Calculated properties

Calculations on the SrMgAg2Zn2(11-20) surface (space group P-3m1, no. 164) (9.0 Å thick layer) with HSE06 hybrid DFT yield a calculated band gap Eg of 0.00 eV.